We ran r2SCAN on Ti₅Li₃ in P4/mmm, tetragonal and found that its bulk modulus B0 is 47 GPa.
When NiPbF6 in R-3 is calculated with PBEsol, the bulk modulus B0 is 30 GPa.